Calculated properties

We ran r²SCAN on CrNb₆ (C2/m) (-1% uniaxial strain along [100]) and found that its longest distance from Nb to its first shell of neighbours is 3.388 Å and its mean transverse strain is 0.437 %. When FeVNb (Imma) (-1.2% biaxial strain in the (010) plane) is calculated with r²SCAN, the longest distance from Nb to its first shell of neighbours is 3.061 Å and the strain normal to the (010) plane is 0.932 %. We ran r²SCAN on MoW₄Nb (C2/m) (+3% uniaxial strain along [010]) and found that its longest distance from Nb to its first shell of neighbours is 2.817 Å and its mean transverse strain is -0.858 %. When NbMo2Si6 (C222) (-2% biaxial strain in the (001) plane) is calculated with r²SCAN, the longest distance from Nb to its first shell of neighbours is 2.664 Å and the strain normal to the (001) plane is 0.942 %.